formula  space group  case  functional  remark  result
C  Fd-3m  chlorine on a lattice site, 1 × 10²⁰ cm⁻³ defects in the +2 charge state, 1 unpaired electron each, at 300 K in the relaxation time approximation, excluding scattering by free carriers  r2SCAN + T-matrix and Boltzmann transport  this method missed its lab check on dopants that give free carriers; leaves out scattering by the defect's spin or reorientation  frequency at which the cumulative κ_L reaches 50% of its total 4.8 THz; phonon mean free path (MFP) at which cumulative κ reaches 50% of the total 1800 nm
3C-SiC  -  bromine substituting for carbon, BTE-RTA, T = 300 K, q = +3, n_def = 1e20 cm⁻³, carrier-phonon scattering not included  PBEsol (partly with r2SCAN force constants) + T-matrix and Boltzmann transport  the same calculation in r2SCAN missed its lab check on dopants that give free carriers; the defect's scattering is probably a little low; may not be converged in the phonon mesh; from a small supercell, whose images affect the defect strongly  frequency at which the cumulative κ_L reaches 50% of its total 2.0 THz; phonon mean free path (MFP) at which cumulative κ reaches 50% of the total 1800 nm
InP  -  RTA solution of the Boltzmann transport equation at 300 K  r2SCAN + Boltzmann transport (3- and 4-phonon and isotope scattering)  -  frequency at which the cumulative κ_L reaches 10% of its total 0.50 THz; frequency at which the cumulative κ_L reaches 50% of its total 1.5 THz; frequency at which the cumulative κ_L reaches 90% of its total 2.7 THz
c-In2O3  -  chlorine substituting for oxygen, BTE-RTA, T = 300 K, q = +1, n_def = 1e20 cm⁻³, carrier-phonon scattering not included  PBEsol (partly with r2SCAN force constants) + T-matrix and Boltzmann transport  the same calculation in r2SCAN missed its lab check on dopants that give free carriers; the defect's scattering is probably a little low  frequency at which the cumulative κ_L reaches 50% of its total 1.4 THz; phonon mean free path (MFP) at which cumulative κ reaches 50% of the total 120 nm
MgO  -  platinum substituting for magnesium, BTE-RTA, T = 300 K, q = +2, n_def = 1e20 cm⁻³, carrier-phonon scattering not included  HSE06 (partly with r2SCAN force constants) + T-matrix and Boltzmann transport  the same calculation in r2SCAN missed its lab check on dopants that give free carriers; the defect's scattering is probably a little low  frequency at which the cumulative κ_L reaches 50% of its total 6.9 THz; phonon mean free path (MFP) at which cumulative κ reaches 50% of the total 20 nm
alpha-Ga2O3  -  Ga vacancy, BTE-RTA, T = 300 K, q = -3, n_def = 1e20 cm⁻³, carrier-phonon scattering not included  r2SCAN + T-matrix and Boltzmann transport  this method missed its lab check on dopants that give free carriers; the defect's scattering is probably a little low; the change in the bonds probably reaches beyond the atoms calculated; a lower structure may have been missed; this charge state may not be the stable one  frequency at which the cumulative κ_L reaches 50% of its total 2.3 THz; phonon mean free path (MFP) at which cumulative κ reaches 50% of the total 66 nm
GaAs  -  molybdenum interstitial defect, neutral defects, 1 × 10²⁰ cm⁻³, 300 K, RTA  PBEsol (partly with r2SCAN force constants) + T-matrix and Boltzmann transport  the same calculation in r2SCAN missed its lab check; from a small supercell, whose images affect the defect strongly; the force constants are rough  frequency at which the cumulative κ_L reaches 50% of its total 1.1 THz; phonon mean free path (MFP) at which cumulative κ reaches 50% of the total 330 nm
Si  -  vanadium interstitial defect, within the relaxation time approximation at 300 K, 1 × 10^20 defects per cm^3, each with charge +2 and 3 unpaired electrons, no scattering by free carriers  HSE06 (partly with r2SCAN force constants) + T-matrix and Boltzmann transport  the same calculation in r2SCAN missed its lab check on dopants that give free carriers; leaves out scattering by the defect's spin or reorientation  frequency at which the cumulative κ_L reaches 50% of its total 1.7 THz; phonon mean free path (MFP) at which cumulative κ reaches 50% of the total 1400 nm